At the r²SCAN+rVV10//rev-vdW-DF2 level, the reaction CH3C(CH2)NCHCHNC(CH3)CH3* → CH3C(CH3)NCHCHN* + CH3CCH2* on Al-terminated NiAl(100) (remark: not checked against measurements) shows a ΔrE for separately adsorbed species of -0.02 eV.
According to rev-vdW-DF2, the dissociation of adsorbed H2 into 2 H adatoms on Ir(211) with CH2CHCH2 preadsorbed at 1.8 nm⁻² (supercell area of 1.09 nm²) (remark: not checked against measurements; it may split as it lands) has a ΔrE for separately adsorbed species of -1.41 eV.